{"compound": "Hf2Co2Ag", "space_group": "P4/mbm, No. 127", "method": "r2SCAN meta-GGA", "average partial charge on hafnium by Bader partitioning [e]": 1.51, "average partial charge on cobalt by Bader partitioning [e]": -1.13, "average partial charge on silver by Bader partitioning [e]": -0.76}
{"compound": "Rb3Ag2CaF9", "space_group": "P-3m1, No. 164", "method": "r2SCAN meta-GGA", "average partial charge on rubidium by Bader partitioning [e]": 0.91, "average partial charge on silver by Bader partitioning [e]": 1.24, "average partial charge on calcium by Bader partitioning [e]": 1.65, "average partial charge on fluorine by Bader partitioning [e]": -0.76}
{"compound": "Ti3BiTe", "space_group": "P21/m", "method": "r2SCAN meta-GGA", "average partial charge on titanium by Bader partitioning [e]": 0.84, "average partial charge on bismuth by Bader partitioning [e]": -1.29, "average partial charge on tellurium by Bader partitioning [e]": -1.25}
{"compound": "PdZn2", "space_group": "Cmm2", "method": "r2SCAN meta-GGA", "average partial charge on palladium by Bader partitioning [e]": -0.59, "average partial charge on zinc by Bader partitioning [e]": 0.30}